{"compound": "a-InGaZnO4", "system": "Zn atom (bonded to 4 O; 3.97 Å from the defect) at an O vacancy with one H 2.3 Å away (charge +1; as H on metal; the missing O was bonded to 1 In, 1 Ga and 2 Zn; the metals nearest to the vacant site are Ga at 2.0 Å, Zn at 2.2 Å, Zn at 2.4 Å, In at 3.0 Å and Ga at 3.1 Å)", "method": "DFT (r2SCAN)", "remark": "not checked against measurements; a learned potential made the glass; without the cell's charged background, about 0.2 eV higher per unit of positive charge; with the core hole its sign may differ", "initial-state Zn 1s binding energy relative to the average for zinc in the defect-free film [eV]": -0.23, "change in the atom's initial-state Zn 1s binding energy on introducing the defect [eV]": 0.27}
{"compound": "2H-WSe2", "system": "Re dopant on a W site, net spin 1 μB at charge 0 and 0 μB at charge -1", "method": "HISS", "remark": "probably too deep; this method missed its lab check", "(1-/0) CTL above the VBM [eV]": 1.42, "(1-/0) CTL below the CBM [eV]": 0.12}
{"compound": "hexagonal La2O3", "space_group": "P-3m1", "system": "N dopant on an O site, net spin 0 μB at charge +1 and 1 μB at charge 0, in a metastable form at charge 0", "method": "HSE06 + one-dimensional multiphonon theory", "remark": "one charge is never the lowest (negative U); such values missed their lab check badly, and real capture can be far faster", "σ_n (direct multiphonon, 300 K, q = +1) [cm²]": 2.2e-14, "σ_n (direct multiphonon, 150 K, q = +1) [cm²]": 5.2e-14, "σ_n (direct multiphonon, 450 K, q = +1) [cm²]": 1.3e-14, "C_n (300 K, direct multiphonon capture, defect charge q = +1 before capture) [cm³/s]": 2.6e-07, "local Arrhenius activation energy of the electron-capture cross-section σ_n at about 300 K, trap charge +1 before capture [eV]": -0.03}
{"compound": "amorphous Ga-Zn-O with Ga:Zn = 1:2", "system": "O atom (neighbours Ga at 1.87 Å (which has 4 O), Zn at 1.97 Å (4 O), Zn at 2.03 Å (4 O), Zn at 2.43 Å (5 O); 2.29 Å from the defect) at an O vacancy (charge +2; the missing O was bonded to 1 Ga and 2 Zn; nearest metals Zn at 2.0 Å, Ga at 2.0 Å, Zn at 2.2 Å, Ga at 3.2 Å and Zn at 3.2 Å)", "method": "r²SCAN with a full core hole", "remark": "such values missed their lab check; a learned potential made the glass; includes a lasting rearrangement of the glass", "O K-edge XAS onset shift vs. the same atom in the defect-free structure [eV]": 0.07, "O K-edge XANES centroid shift (same atom, with defect minus without) [eV]": -0.74}
{"compound": "amorphous In-Ga-Zn-O (In:Ga:Zn = 5:1:3)", "system": "O atom (neighbours Ga at 1.84 Å (which has 4 O), Zn at 1.94 Å (4 O), Zn at 2.20 Å (5 O), Zn at 2.40 Å (5 O); 3.26 Å from the defect) at an O vacancy (charge +2; the missing O was bonded to 2 In and 2 Zn; nearest metals Zn at 2.4 Å, In at 2.6 Å, Zn at 2.6 Å, In at 2.7 Å and In at 3.3 Å)", "method": "LAK with a full core hole on r²SCAN geometries", "remark": "such values missed their lab check; a learned potential made the glass; includes a lasting rearrangement of the glass", "O K-edge XAS onset shift vs. the same atom in the defect-free structure [eV]": -0.28, "O K-edge XANES centroid shift (same atom, with defect minus without) [eV]": 0.01}
{"compound": "boundary in a bicrystal of WC-type TaN twinned on (22-47)", "method": "PBEsol + Landauer transport", "remark": "the same calculation in r2SCAN missed its lab check on pure metals' clean boundaries; a lower structure may exist; sensitive to the cell, as the crystal has few channels", "RA [fΩ m²]": 44.3, "mean electron reflection probability [%]": 61.4, "Landauer conductance per unit area [×10¹⁵ S/m²]": 0.01386}
{"compound": "O2 adsorbed on α-Al2O3(1-102) fluorinated to 8.2 terminal (μ1) F and 8.2 bridging F per nm²", "system": "coverage 0.82 per nm², intact", "method": "r²SCAN+rVV10", "remark": "not checked against measurements; the surface is metastable, as it has a lower form", "adsorption energy (negative if bound) [eV]": -0.14}
{"compound": "H diffusion along the coincidence interface of Mo(110) with Si-terminated 3C-SiC(111)", "system": "matched at 6:5 surface cells, rotated by 19.5°, SiC strained by 2.3% and 0.2%", "method": "DFT (r2SCAN)", "remark": "this method missed its lab check; an idealized interface", "segregation energy from the energetically most favorable site in bulk molybdenum (negative if exothermic) [eV]": -0.75}
{"compound": "zincblende ZnS", "space_group": "F-43m", "system": "S antisite on the Zn site, net spin 1 μB at charge +1 and 0 μB at charge 0", "method": "DFT (r2SCAN)", "remark": "other motions may carry the capture; the carrier changes its orbital on the way; one vibration describes it poorly; from an extrapolated curve; such barriers missed their lab check, and real ones can be far lower", "electron capture barrier from Marcus theory (initial charge state +1) [eV]": 1.53}
{"compound": "amorphous In-Ga-Zn-O (In:Ga:Zn = 3:2:1)", "system": "O atom (bonded to 1 In and 2 Ga; 3.73 Å from the defect) at an O vacancy holding one H (charge -1; as H on metal; the missing O was bonded to 1 In, 1 Ga and 1 Zn; nearest metals In at 1.9 Å, Ga at 2.0 Å, Zn at 2.4 Å, In at 2.5 Å and Ga at 3.0 Å)", "method": "DFT (r2SCAN)", "remark": "not checked against measurements; a learned potential made the glass; it may ionize in a larger cell; metals trap two of the electrons, and in HSE06 such forms are almost never as stable as charge +1; includes a lasting rearrangement of the glass; without the cell's charged background, about 0.2 eV higher per unit of positive charge; with the core hole its sign may differ", "initial-state O 1s binding energy relative to the average for oxygen in the defect-free film [eV]": -0.04, "change in the atom's initial-state O 1s binding energy on introducing the defect [eV]": 0.14}
{"compound": "β-MoSi2", "space_group": "P6_222", "system": "interstitial Au atom", "method": "r²SCAN with HSE06 band edges", "remark": "a lower state may be missing; a charge may not be stable; a further charge may be stable; this method missed its lab check", "q_max (stable charge states) [e]": 1, "minimum stable charge q_min [e]": -1}
{"compound": "gas-phase ion-pair formation e⁻ + Hf(NMe2)3(OAc) → Hf(NMe2)2(OAc)⁺ + NMe2⁻ + e⁻", "method": "r²SCAN-D4//ωB97X-D3(BJ)", "remark": "not checked against measurements", "thermochemical onset at 0 K [eV]": 8.42}
{"compound": "BAs", "space_group": "F-43m", "system": "under a constant hydrostatic pressure of 8 GPa, in shear on (111) along [11-2], other stresses relaxed, stress and strain counted from the hydrostatic state", "method": "DFT (r2SCAN)", "enthalpy of deformation (21% strain in shear) [meV per atom]": 185.3, "enthalpy of deformation (24.5% strain in shear) [meV per atom]": 238.8, "enthalpy of deformation (28% strain in shear) [meV per atom]": 295.5, "enthalpy of deformation (31.5% strain in shear) [meV per atom]": 354.0, "enthalpy of deformation (35% strain in shear) [meV per atom]": 414.4, "enthalpy of deformation (38.5% strain in shear) [meV per atom]": 475.3}
{"compound": "alpha-quartz SiO2", "system": "B-Zr pair (B_Si–Zr_Si), charge 0, spin 1/2, about C1 symmetry, nucleus: Si with 4 O at 1.60 to 1.61 Å, 4.3 Å from the atom with the most spin", "method": "r²SCAN on HSE06 geometries", "Voronoi atomic spin population ρ [electrons]": 0.001}
{"compound": "hydroxylated anatase TiO2(001) at a terminal OH coverage of 4.7 nm⁻²", "system": "surface Ti atom (bonded to 4 O, and to O of the adsorbate; 1.5 Å below the adsorbate-free surface's top heavy atom) beside reacted acetone (turned into C3H7O2 (with OH from the slab, on Ti)), coverage 0.78 per nm²", "method": "HSE06 ΔSCF on r²SCAN+rVV10 geometries", "remark": "the real surface's full reconstruction is left out; other products may be lower; less sure for a transition metal in a compound", "Ti 2p3/2 relative binding energy (substrate line set to zero) [eV]": -0.47}
{"compound": "CH3OH adsorbate on Ru(0001) precovered with acetylacetonate (acac) at an areal density of 2.5 nm⁻²", "system": "1.59 nm² cell, acac: acetylacetonate", "method": "rev-vdW-DF2", "remark": "this method missed its lab check on clean surfaces; the clean surface's cell may differ in width", "change in adsorbate binding energy from the clean surface (positive = weakened, negative = strengthened) [eV]": -0.08}
{"compound": "bixbyite In2O3", "space_group": "Ia-3", "system": "Mg-Mg pair (Mg_In–Mg_In), charge -1, spin 1/2, on the In site with 6 O at a mean 2.18 Å and the In site with 6 O at a mean 2.19 Å, about C1 symmetry, nucleus: In with 5 O at 2.11 to 2.20 Å, 2.56 Å from the atom with the most spin", "method": "hybrid DFT (HSE06)", "remark": "this charge is never the stable one; the isotropic part lacks core polarization", "indium-115 isotropic HFC constant [MHz]": -223, "axial hyperfine parameter b for indium-115 (with A∥ = a + 2b) [MHz]": 1.88}
{"compound": "clean In0.5Ga0.5As(110)", "system": "Ga atom (in C2H6Ga; bonded to 2 C, and to As of the surface) of reacted GaMe3 (split into C2H6Ga (on As) and CH3 (on Ga)), coverage 0.69 per nm²", "method": "HSE06 ΔSCF on r²SCAN+rVV10 geometries", "remark": "not checked against measurements; the alloy is an ordered stand-in; other products may be lower", "shift in gallium 2p3/2 core-electron binding energy (ΔCEBE) from Ga bonded to 3 C in the free Ga(CH₃)₃ molecule [eV]": -0.85}
{"compound": "free-standing (100) slab of polar orthorhombic (Pca21) HfO2 with 4 cation layers", "system": "polar axis c, with 2 H2O taken up on each face per 25 Å² cell", "method": "r²SCAN+rVV10", "remark": "not checked against measurements", "bulk-referenced out-of-plane strain between cation planes 1 and 2 (labeled from the surface, two-face average) [%]": 0.9, "bulk-referenced out-of-plane strain between cation planes 2 and 3 (labeled from the surface, two-face average) [%]": 0.3}
{"compound": "O2 adsorbed on Rh(111) precovered with 1.3 hfac per nm²", "system": "1.57 nm² cell, hfac: hexafluoroacetylacetonate", "method": "rev-vdW-DF2", "adsorbate net charge from Bader charge analysis [e]": -0.70, "change in work function due to adsorption [eV]": 0.10, "highest adsorbate normal-mode frequency (harmonic approximation) [cm⁻¹]": 702}
{"compound": "near-interface trivalent silicon (two Si back bonds, one O back bond), HfO2 on Si(001)", "system": "0.6 Å into the Si from interface 2, the lower (001) face of Si against HfO2, total charge 0, reaction: among the atoms of Si-F + H2O, a step that breaks Si-F, Hf-O, O-Hf, Hf-O and O-H and forms Si-O, O-Hf, O-H, Hf-F and Hf-O", "method": "HISS + transition-state theory with a kT/h prefactor", "remark": "one path at one site in one model; a more direct path may be much lower; an end point may not be fully relaxed; more than one step, with one saddle converged; not checked against measurements", "log₁₀ of the forward reaction rate (s⁻¹) including zero-point energy at 125 °C": -11.3, "log₁₀ of the forward reaction rate (s⁻¹) including zero-point energy at 400 °C": -1.2}
{"compound": "beta-Si3N4", "space_group": "P6_3/m", "system": "Al-C pair (Al_Si–C_Si), net spin 1 μB at charge -2 and 0 μB at charge -3", "method": "HISS + one-dimensional multiphonon theory with HSE06 coupling", "remark": "the pair isn't bound at some charges; the repulsion is overstated; such values missed their lab check badly, and real capture can be far faster", "σ_n (direct multiphonon, 300 K, q = -2) [cm²]": 2.1e-20}
{"compound": "NO adsorption complex on clean Pd(111)", "system": "coverage 0.95 per nm², intact", "method": "RPBE", "remark": "the same calculation in r2SCAN+rVV10 missed its lab check", "adsorption energy (negative if bound) [eV]": -1.85}
{"compound": "4H-SiC", "system": "Pd dopant on a Si site, 4H polytype, hexagonal (h) Si site, charge -1, 3 unpaired electrons", "method": "r²SCAN + T-matrix", "remark": "not checked against measurements; the defect's scattering is probably a little low; a charged defect's resonance can depend on the cell's size; leaves out scattering by the defect's spin or reorientation", "frequency of the lowest phonon-scattering resonance, sharp or broad, determined from scattering phase shifts [THz]": 4.0}
{"compound": "Ge(100)-(2×1), with one Cl on each dimer atom, after adsorbing 0.8 O per nm²", "system": "reaction 1/2 O2(g) → O(surface), 1.28 nm² cell", "method": "RPBE//r²SCAN+rVV10", "remark": "r2SCAN+rVV10 missed its lab check on metals; a rebuilt layer, which a real surface needn't reach", "mean reaction energy between zero coverage and this coverage [eV]": -1.85}
{"compound": "gallium phosphide GaP", "system": "Mn dopant on a Ga site, net spin 4 μB at charge 0 and 5 μB at charge -1", "method": "DD-r²SCAN", "ΔQ (0/-1) [amu^½ Å]": 1.24, "maximum atomic displacement between charge states 0 and -1 [Å]": 0.05}
{"compound": "initially bare Si(111)-(2×2) adatom–rest-atom surface after adsorption of 7.8 HCl per nm²", "system": "removal of one surface atom as SiCl3(g), 1.53 nm² cell", "method": "r²SCAN+rVV10", "remark": "not checked against measurements; a rebuilt layer, which a real surface needn't reach; an upper bound", "ΔE_removal at the most favorable site found, with any ligands drawn from the surface [eV]": 2.67}
{"compound": "acid hydrolysis of the Si–N bond in the SiBN cluster model SiF3-NHBH2 by aqueous H3O⁺", "system": "3 further explicit waters, etchant at 1 mol/L, associative path", "method": "DLPNO-CCSD(T)/CBS//B3LYP-D4 plus ωB97M-V/SMD solvation", "remark": "this method missed its lab check; probably too high, as the hydronium must stay beside the bond", "free energy of the pre-reaction complex with respect to the isolated reactants at 25 °C [kJ/mol]": 37.7, "first transition-state free energy referenced to the reactants at infinite separation (silicon–oxygen bond formation, 25 °C) [kJ/mol]": 61.2, "G(first intermediate, adduct) − G(separated reactants) at 25 °C [kJ/mol]": 60.0, "G(TS2) − ΣG(isolated reactants) for the Si–O bond-forming step at 25 °C [kJ/mol]": 96.8, "ΔG of the second intermediate vs. separated reactants (adduct, 25 °C) [kJ/mol]": 84.2, "free energy of the H-transfer transition state TS3 relative to the isolated reactants at 25 °C [kJ/mol]": 89.3}
{"compound": "free-standing (010) slab of antipolar orthorhombic (Pbca) Hf0.5Zr0.5O2 with 6 cation layers", "system": "indexed on a 10.0 × 5.2 × 5.1 Å cell, Hf and Zr in alternate planes, with 2 × (O replaced by NH) on each face per 51 Å² cell", "method": "r²SCAN+rVV10", "remark": "not checked against measurements; sensitive to the arrangement of H", "mean M–(μ_3-O) bond distance on the face with the higher vacuum energy level [Å]": 2.09, "average Bader charge of 3-fold cation-coordinated oxygen at the higher-vacuum-level surface [e]": -1.32, "mean M–(μ_4-O) bond distance on the face with the higher vacuum energy level [Å]": 2.26, "average Bader charge of 4-fold cation-coordinated oxygen at the higher-vacuum-level surface [e]": -1.38}
{"compound": "C", "space_group": "Fd-3m", "system": "Pt on C's site, charge -1, spin 3/2, about Td symmetry, nucleus: Pt with 4 C at 1.88 Å, part of the defect and with the most spin", "method": "PBEsol on HSE06 geometries", "remark": "transition-metal guests' couplings missed their lab check; much of the isotropic part may be the PAW potential's error; the orbital term is left out, and may be large", "¹⁹⁵Pt isotropic hyperfine constant [MHz]": -295}
{"compound": "dissociation of adsorbed SiHI2 into adsorbed SiI2 and H on the F-covered, Si-terminated Mo3Si(110) surface (14.8 F nm⁻²)", "system": "1.35 nm² cell", "method": "r²SCAN+rVV10//rev-vdW-DF2", "remark": "not checked against measurements; the surface itself rearranges; the layer rearranges into a higher form than its reference, and a lower one may exist; the layer rearranges into a lower form than its reference; the layer has a lower arrangement that the search missed; may include a further rebuilding of the surface", "reaction energy relative to isolated adsorbed species, without coadsorbate interactions [eV]": -0.29}
{"compound": "a-Ga2O3", "system": "O atom (bonded to 3 Ga; 2.64 Å from the defect) at an O vacancy with one H 3.0 Å away (charge -1; as H on metal; the missing O was bonded to 3 Ga; the metals nearest to the vacant site are Ga at 1.0 Å, Ga at 1.8 Å, Ga at 2.5 Å, Ga at 3.0 Å and Ga at 3.2 Å)", "method": "HSE06 on r²SCAN geometries", "remark": "such values missed their lab check; a learned potential made the glass; metals trap two of the electrons; includes a lasting rearrangement of the glass", "oxygen-17 quadrupolar coupling C_Q [MHz]": 6.74}